Simulation summary

carlfriesite (CaTe3O8), for T = 600 K; DFT-r2SCAN; frequency below which heat is carried in 100 nm grains (50%) 63 cm-1; frequency below which heat is carried in 100 nm grains (90%) 281 cm-1